Calculated properties

HfO₂ (amorphous, 6.7 surface OH per nm²), F atom (bonded to Mo, and to Hf of the surface) of intact adsorbed MoF6, θ = 0.84 nm⁻² | HSE06 ΔSCF on r2SCAN+rVV10 geometries (remark: not checked against measurements; one small patch, and a learned potential made the glass; partly dissociated, with a bond stretched by over 18%; a bond of the surface opens) | F 1s core-level shift (CLS) from the line of F bound to Mo in gas-phase MoF₆ -4.13 eV